Calculations on ZnPbO3 [R32] (R32 order with 71% unlike pairs) with MACE-MPA-0 (machine-learned potential) yield an energy difference ΔE with respect to the R3c ordered configuration of 23.18 meV per atom.